In-doped polar orthorhombic ZrO2 (Pca2₁) with In on 6.25% of cation sites and charge-compensating vacancies on 1.56% of O sites, (111) film at 0% biaxial strain, one quasi-random Zr30In2O63 cell, uniform polarization reversal with oxygen crossing the cation planes, through Pbcm / r²SCAN+rVV10 (remark: not checked against measurements) / transition-state energy for polarization switching, relative to the initial polar state 149.0 meV per formula unit / relative energy of the reversed state (initial state = 0, dopants not redistributed) 11.1 meV per formula unit / spontaneous polarisation along c, taken as half the switched charge 67.2 μC cm⁻² / out-of-plane spontaneous polarization 39.2 μC cm⁻²
gaseous SiCl(OH), name: chloro(hydroxo)silicon / binary-encounter-Bethe (BEB) theory on Hartree-Fock orbitals with an ωB97M-V threshold (remark: this method missed its lab check) / peak electron-impact TICS 7.76 Å²
α-quartz SiO2 (P3221), S on O's site next to interstitial Na, charge 0, spin 1/2, about C1 symmetry, nucleus: Na with 5 O at 2.17 to 2.59 Å and 1 S at 2.69 Å, part of the defect, 2.85 Å from the atom with the most spin / HSE (remark: the isotropic part lacks core polarization) / ²³Na isotropic hyperfine coupling constant 4.31 MHz / ²³Na dipolar hyperfine coupling T (A∥ = a_iso + 2T) 0.38 MHz
interstitial H near the interface of Al2O3 on cation-terminated In0.5Ga0.5As(001), 7.3 Å into the In0.5Ga0.5As from interface 1, the upper cation-terminated (001) face of In0.5Ga0.5As against Al2O3, bonded to 1 As at charge +1, bonded to 1 Ga at charge -1 / HSE (remark: one site in one model) / total spin magnetisation in charge state -1 0.00 μB / minimum bond length at the H atom (H–Ga bond), charge state -1 1.649 angstrom / IAO atomic charge of H for the defect in charge state -1 -0.19 e
NiSi (No. 62), iodine hopping between interstitial positions, at rest I takes a site of Si and pushes that atom out, at the highest saddle for diffusion along [010], I next to 5 Ni and 4 Si, host Ni/Si displaced off the lattice sites / r²SCAN (remark: rough, from a coarse k-mesh) / trace of the relaxation volume tensor 33.4 Å³
otherwise H-terminated Si(001)-2×1, band of the Si-H stretch of SiH bonded to three Si (one mode per cell) beside the reacting site before the step H2O(g) → OH* + H* (at the two atoms of one dimer (bare Si and bare Ge)), 2.4 nm² cell / r²SCAN+rVV10 (remark: not checked against measurements) / surface-normal component of the infrared intensity per cell 18 km/mol
amorphous Ga-Zn mixed oxide with a molar Ga-to-Zn ratio of 1:2, H atom (of a hydroxyl; nearest O at 0.984 and 1.89 Å; its O has Ga at 1.91 Å (which has 4 O), Zn at 2.02 Å (4 O)) at interstitial H (charge +1; as a hydroxyl; nearest metals Ga at 2.5 Å, Zn at 2.5 Å, Zn at 2.8 Å, Ga at 3.0 Å and Zn at 3.3 Å) / LAK on r²SCAN geometries (remark: such values missed their lab check, which had only other elements; a learned potential made the glass; includes a lasting rearrangement of the glass) / ²H QCC (C_Q) 0.235 MHz / asymmetry parameter of the nuclear quadrupole interaction 0.11
gas-phase reaction MoH3Cl2 + H2 → MoH4Cl + HCl / ωB97X-D3(BJ) / entropy of reaction at 298 K and 1 bar 24.5 J/(mol K) / zero-point energy correction to the reaction enthalpy 4.7 kJ mol⁻¹
gaseous Mg(iPr-amd), name: (N,N'-diisopropylacetamidinato)magnesium / G0W0@ωB97X-D3(BJ)//ωB97X-D3(BJ) (remark: not checked against measurements) / ionization energy of occupied level 19, counted from the highest, degenerate levels grouped 18.7 eV / ionization energy of occupied level 20, counted from the highest, degenerate levels grouped 20.1 eV / ionization energy of occupied level 21, counted from the highest, degenerate levels grouped 22.3 eV / ionization energy of occupied level 22, counted from the highest, degenerate levels grouped 23.3 eV / ionization energy of occupied level 23, counted from the highest, degenerate levels grouped 23.4 eV / ionization energy of occupied level 24, counted from the highest, degenerate levels grouped 24.9 eV
CuZn (No. 221), in shear on (112) along [-1-11], other stresses relaxed / r²SCAN / strain normal to the shear plane at 1.4% shear strain 0.4 % / strain normal to the shear plane at 3.5% shear strain 1.1 % / strain normal to the shear plane at 4.4% shear strain 1.3 % / strain normal to the shear plane at 5.2% shear strain 1.6 % / strain normal to the shear plane at 5.7% shear strain 1.7 % / strain normal to the shear plane at 6.1% shear strain 1.8 %
polar orthorhombic ZrO2 (space group Pca2₁), (101) film at -1% biaxial strain, uniform polarization reversal with the polar and spacer layers swapping roles / r²SCAN (remark: not checked against measurements; another path to the same state is lower) / transition-state energy for polarization switching, relative to the initial polar state 45.2 meV per formula unit
2H-MoSe2 (space group P63/mmc) doped with 2.0×10²¹ cm⁻³ oxygen occupying 6.25% of the selenium sites, bulk layered crystal, periodic array of neutral dopants, at the undoped r2SCAN+rVV10 lattice, no spin-orbit coupling / TASK on r²SCAN+rVV10 geometries (remark: not checked against measurements) / doped-to-undoped conduction band velocity ratio at the filling level for one electron per dopant, corrected for supercell band folding 0.73 / unfolded conduction-band spectral weight at the Fermi level expected for one electron per dopant 81 % / fraction of conduction-band weight on oxygen at the level one electron per dopant would fill to 1.6 % / site-projected conduction-band weight (replaced atom, before doping, at the level reached with one electron per dopant) 1.1 %
undercoordinated C site (three Si neighbors, one dangling bond) to which Br has been added near the boundary between SiO2 and the polar planes of 4H-SiC, 1.0 Å into the 4H-SiC from interface 2, the C face, (000-1), of 4H-SiC against SiO2 / HSE (remark: one site in one model; shallow levels aren't counted; a lower structure may be missing) / most stable charge state from the VBM to the CBM of 4H-SiC 0.00 e
freestanding (111)-oriented HfO2 thin film 2 cation layers thick, cut from the ferroelectric orthorhombic Pca2_1 phase, polar axis c, with 4 × (O replaced by 2 F) on each face per 45 Å² cell / r²SCAN+rVV10 (remark: not checked against measurements; it may have no barrier to the lower form; only metastable) / relative polar displacement (film center/bulk, along P_bulk) 90 % / magnitude of the in-plane relative cation–anion displacement in the middle of the slab 0.242 angstrom / polar shift of the cation sublattice against the anion sublattice at the slab center, toward the positive face 0.116 angstrom
O vacancy with added NH near the a-HfO2/a-SiO2 interface, 1.2 Å into the amorphous HfO2 from interface 1 / HSE (remark: one site in one model; its depth differs with its charge; this method missed its lab check) / A_iso(14N) of the atom with the highest spin population, q = +1 29.2 MHz
amorphous Ga-Zn mixed oxide with a molar Ga-to-Zn ratio of 1:1, Ga atom (bonded to 4 O at 1.83 to 1.88 Å) (the higher in coupling of 2 such), defect-free, quenched sample 3 / r²SCAN with semicore states (remark: such values missed their lab check; a learned potential made the glass) / nuclear quadrupole coupling constant C_Q of ⁷¹Ga 13.7 MHz